DFT results

Crystal	Space group	Theory	Result
Al7Ca	Fm-3m	r²SCAN	plasma frequency ωp 7.40 eV; square root of the mean-square Fermi velocity 10.3 ×10⁵ m/s; ρλ 10.0 ×10⁻¹⁶ Ω m²
SnPd12La3	P4/mmm	r²SCAN	plasma frequency ωp 3.25 eV; square root of the mean-square Fermi velocity 5.61 ×10⁵ m/s; ρλ 27.7 ×10⁻¹⁶ Ω m²; smallest principal plasma frequency 2.73 eV; maximum plasma energy ħω_p 3.48 eV; resistivity–mean free path product along the best axis 24.1 ×10⁻¹⁶ Ω m²
Ru5Hf2GeB2	P4/mbm	r²SCAN	plasma frequency ωp 3.39 eV; square root of the mean-square Fermi velocity 4.16 ×10⁵ m/s; ρλ 20.0 ×10⁻¹⁶ Ω m²; smallest principal plasma frequency 2.21 eV; maximum plasma energy ħω_p 4.98 eV; resistivity–mean free path product along the best axis 10.5 ×10⁻¹⁶ Ω m²
CaNi2Al	P63/mmc	r²SCAN	plasma frequency ωp 5.49 eV; square root of the mean-square Fermi velocity 5.97 ×10⁵ m/s; ρλ 10.0 ×10⁻¹⁶ Ω m²; smallest principal plasma frequency 3.26 eV; maximum plasma energy ħω_p 6.32 eV; resistivity–mean free path product along the best axis 7.72 ×10⁻¹⁶ Ω m²